Calculated properties

Task: estimate the HSE result for LiHCl2 (Pmn2_1).
Answer: theoretical Eg 7.5 eV

Task: estimate the HSE result for radium tin phosphide (RaSn2P2) (Pnma).
Answer: theoretical Eg 0.0 eV

Task: estimate the G0W0 with spin-orbit coupling result for cesium scandium sulfide (CsScS2) (P6_3/mmc).
Answer: theoretical Eg 3.3 eV

Q: What does DD-r²SCANH give for BeCN2 (Pc)?
A: The theoretical Eg is 3.9 eV.

Q: What does r²SCAN+rVV10 give for KTe (dipotassium ditelluride) (Cmcm)?
A: The theoretical Eg is 0.0 eV.

Q: What does HSE give for Ba4Sb2O (I4mm)?
A: The theoretical Eg is 1.2 eV.

Task: estimate the DD-RSH-CAM with spin-orbit coupling result for cesium silver telluride (CsAgTe) (P6_3/mmc).
Answer: theoretical Eg 1.7 eV

Task: estimate the r²SCAN result for Li2O (lithia) (P6_3/mmc).
Answer: theoretical Eg 6.4 eV
Experiment gives Li2O (Fm-3m) a band gap of 8.0 eV (single crystal).

Q: What does r²SCAN+D4 give for SbAsOSe2 (P2_1/c)?
A: The theoretical Eg is 1.0 eV.

Task: estimate the HSE result for CsBiF6 (cesium hexafluorobismuthate) (R-3).
Answer: theoretical Eg 5.3 eV

Task: estimate the HSE result for Cs2AgRhF6 (Fm-3m).
Answer: theoretical Eg 3.8 eV

Q: What does HSE give for β-sodium gallate?
A: The theoretical Eg is 4.7 eV.

Task: estimate the optB86b-vdW result for SiP4S4 (P-4).
Answer: theoretical Eg 1.3 eV

Task: estimate the an optimally tuned hybrid result for SO2 (sulphur dioxide) (Aea2).
Answer: theoretical Eg 6.4 eV

Task: estimate the r²SCAN+rVV10 result for AgSb5Te4 (R-3m).
Answer: theoretical Eg 0.0 eV

Task: estimate the GGA-PBEsol result for lithium lanthanum tungsten hydride (LiLaWH9) (P-6m2).
Answer: theoretical Eg 0.0 eV

Task: estimate the DD-RSH-CAM with spin-orbit coupling result for Cs2CdI2Cl2 (I4/mmm).
Answer: theoretical Eg 4.6 eV

Task: estimate the HSE result for ScAl(PO4)2 (I-4m2).
Answer: theoretical Eg 7.0 eV

Q: What does HSE give for double perovskite Ba2YSbO6?
A: The theoretical Eg is 5.7 eV.

Task: estimate the G0W0 with spin-orbit coupling result for lithium scandium selenide (LiScSe2) (Fd-3m).
Answer: theoretical Eg 2.4 eV

Q: What does r²SCAN+rVV10 give for Pb3SnS4 (Pm)?
A: The theoretical Eg is 1.4 eV.

Task: estimate the r²SCAN+rVV10 result for sodium barium bismuth telluride (NaBaBiTe) (P2_1/m).
Answer: theoretical Eg 0.0 eV

Q: What does r²SCAN give for RhSCl (P6_3mc)?
A: The theoretical Eg is 1.6 eV.

Q: What does HSE give for RhOCl (Pmmn)?
A: The theoretical Eg is 1.7 eV.

Q: What does HSE06 with spin-orbit coupling give for Ag2ZnI4 (silver tetraiodozincate) (I-4)?
A: The theoretical Eg is 2.9 eV.

Q: What does DD-r²SCANH with spin-orbit coupling give for CsGaTeSe (C2/m)?
A: The theoretical Eg is 3.1 eV.

Task: estimate the HSE result for La2O2(CN2) (lanthanum dioxymonocyanamide) (Fmm2).
Answer: theoretical Eg 3.6 eV

Task: estimate the HSE result for SCl4 (sulfur tetrachloride) (P-1).
Answer: theoretical Eg 2.3 eV

Task: estimate the HSE result for Rb2BiSbTe4 (R-3m).
Answer: theoretical Eg 1.2 eV

Q: What does DD-r²SCANH with spin-orbit coupling give for strontium calcium aluminum selenide (SrCaAl4Se8) (P422)?
A: The theoretical Eg is 4.5 eV.

Q: What does HSE give for Cs2K4HgS3 (R3m)?
A: The theoretical Eg is 1.9 eV.

Q: What does HSE give for potassium sodium copper oxide (KNa2CuO2) (I4mm)?
A: The theoretical Eg is 3.3 eV.